A surface Mg atom (bonded to 5 O, and to O of the adsorbate; 0.1 Å above the adsorbate-free surface's top heavy atom; one of 2 alike) beside intact adsorbed MoO2Cl2 on bare MgO (100) substrate (at a coverage of 0.71/nm²) was studied in HSE06 ΔSCF on r2SCAN+rVV10 geometries (remark: its lab check passed, but had no case like this; a bond of the surface opens), where its Mg 2p3/2 CLS relative to the substrate component equals 0.75 eV.